r²SCAN predicts that Au hopping between interstitial positions in zinc-blende gallium phosphide (path: the lowest for long-range travel, charge -1) (remark: a rival form or path lies close; not checked against measurements) has a diffusion barrier at -1.5% volume change under isotropic (hydrostatic) strain of 1.071 eV, a diffusion barrier at +1.5% volume change under isotropic (hydrostatic) strain of 1.100 eV, an E_m at +2% biaxial (001) in-plane strain, most favourable orientation of 1.075 eV, a minimum hopping barrier among orientations at ε = -1% under uniaxial stress σ ∥ [110] of 1.050 eV and a minimum hopping barrier among orientations at ε = +1% under uniaxial stress σ ∥ [110] of 1.066 eV.
r²SCAN predicts that Mo hopping between interstitial positions in wurtzite beryllium oxide (P6_3mc) (path: the lowest for long-range travel within one plane, charge +2) (remark: the supercell may bias an open shell's anisotropy; not checked against measurements) has a diffusion barrier at -1.5% volume change under isotropic (hydrostatic) strain of 1.642 eV, a diffusion barrier at +1.5% volume change under isotropic (hydrostatic) strain of 1.675 eV, a diffusion barrier at -2% equibiaxial strain in the (001) plane of 1.814 eV, a diffusion barrier at +2% equibiaxial strain in the (001) plane of 1.530 eV, a minimum hopping barrier among orientations at ε = -1% under uniaxial stress σ ∥ [100] of 1.630 eV and a minimum hopping barrier among orientations at ε = +1% under uniaxial stress σ ∥ [100] of 1.601 eV.
r²SCAN predicts that He hopping between interstitial positions in zinc-blende aluminum arsenide (F-43m) (path: the lowest for long-range travel, charge 0) (remark: not checked against measurements) has a diffusion barrier at -1.5% volume change under isotropic (hydrostatic) strain of 0.762 eV, a diffusion barrier at +1.5% volume change under isotropic (hydrostatic) strain of 0.722 eV, an E_m at -2% biaxial (001) in-plane strain, most favourable orientation of 0.762 eV, an E_m at +2% biaxial (001) in-plane strain, most favourable orientation of 0.707 eV, a minimum hopping barrier among orientations at ε = -1% under uniaxial stress σ ∥ [110] of 0.730 eV and a minimum hopping barrier among orientations at ε = +1% under uniaxial stress σ ∥ [110] of 0.717 eV.
r²SCAN gives Al hopping between interstitial positions in sinoite (disilicon dinitride oxide) (path: the lowest for long-range travel along one line, charge +3) (remark: not checked against measurements) a diffusion barrier at -1.5% volume change under isotropic (hydrostatic) strain of 1.038 eV, a diffusion barrier at +1.5% volume change under isotropic (hydrostatic) strain of 0.632 eV, a diffusion barrier at -2% equibiaxial strain in the (001) plane of 1.295 eV, a hopping barrier at ε = -1% under uniaxial stress σ ∥ [100] of 0.761 eV and a hopping barrier at ε = +1% under uniaxial stress σ ∥ [100] of 0.891 eV.
r²SCAN gives Au hopping between interstitial positions in quartz-type germanium dioxide (path: the lowest for long-range travel along one line, charge +1) (remark: a rival form or path lies close; not checked against measurements) a diffusion barrier at -1.5% volume change under isotropic (hydrostatic) strain of 0.654 eV, a diffusion barrier at +1.5% volume change under isotropic (hydrostatic) strain of 0.622 eV, a diffusion barrier at -2% equibiaxial strain in the (001) plane of 0.685 eV, a diffusion barrier at +2% equibiaxial strain in the (001) plane of 0.592 eV, a minimum hopping barrier among orientations at ε = -1% under uniaxial stress σ ∥ [100] of 0.630 eV and a minimum hopping barrier among orientations at ε = +1% under uniaxial stress σ ∥ [100] of 0.597 eV.
r²SCAN gives vacancy-mediated Sn diffusion on the Sc sublattice in cubic scandium oxide (Ia-3) (path: the lowest for long-range travel, charge -2) (remark: a rival form or path lies close; not checked against measurements) a diffusion barrier at -1.5% volume change under isotropic (hydrostatic) strain of 2.872 eV, a diffusion barrier at +1.5% volume change under isotropic (hydrostatic) strain of 2.797 eV, an E_m at -2% biaxial (001) in-plane strain, most favourable orientation of 2.631 eV, an E_m at +2% biaxial (001) in-plane strain, most favourable orientation of 2.404 eV, a minimum hopping barrier among orientations at ε = -1% under uniaxial stress σ ∥ [110] of 2.809 eV and a minimum hopping barrier among orientations at ε = +1% under uniaxial stress σ ∥ [110] of 2.723 eV.
r²SCAN predicts that Zn migration by the vacancy mechanism in θ-Al2O3 (C2/m) (path: the lowest for long-range travel along one line, on Al's site, paired with a vacancy of Al, charge -4) (remark: the pair may not be bound; a rival form or path lies close; not checked against measurements) has a diffusion barrier at -1.5% volume change under isotropic (hydrostatic) strain of 2.461 eV, a diffusion barrier at +1.5% volume change under isotropic (hydrostatic) strain of 2.002 eV, a diffusion barrier at -2% equibiaxial strain in the (001) plane of 2.799 eV, a diffusion barrier at +2% equibiaxial strain in the (001) plane of 1.655 eV, a hopping barrier at ε = -1% under uniaxial stress σ ∥ [100] of 2.185 eV and a hopping barrier at ε = +1% under uniaxial stress σ ∥ [100] of 2.265 eV.
GGA-PBEsol predicts that vacancy-mediated Au diffusion on the Pt sublattice in face-centered cubic platinum (path: the lowest for long-range travel) (remark: a rival form or path lies close; this method missed its lab check) has a diffusion barrier at -1.5% volume change under isotropic (hydrostatic) strain of 1.425 eV, a diffusion barrier at +1.5% volume change under isotropic (hydrostatic) strain of 1.291 eV, an E_m at -2% biaxial (111) in-plane strain, most favourable orientation of 1.331 eV, an E_m at +2% biaxial (111) in-plane strain, most favourable orientation of 1.246 eV, a minimum hopping barrier among orientations at ε = -1% under uniaxial stress σ ∥ [100] of 1.305 eV and a minimum hopping barrier among orientations at ε = +1% under uniaxial stress σ ∥ [100] of 1.257 eV.
GGA-PBEsol predicts that Mg migration by the vacancy mechanism in Nb (Im-3m) (path: the lowest for long-range travel, on Nb's site, paired with a vacancy of Nb) (remark: this method makes the host too soft in shear; a rival form or path lies close; this method missed its lab check) has a diffusion barrier at -1.5% volume change under isotropic (hydrostatic) strain of 0.606 eV, a diffusion barrier at +1.5% volume change under isotropic (hydrostatic) strain of 0.615 eV, an E_m at -2% biaxial (110) in-plane strain, most favourable orientation of 0.553 eV, an E_m at +2% biaxial (110) in-plane strain, most favourable orientation of 0.554 eV, a minimum hopping barrier among orientations at ε = -1% under uniaxial stress σ ∥ [100] of 0.598 eV and a minimum hopping barrier among orientations at ε = +1% under uniaxial stress σ ∥ [100] of 0.592 eV.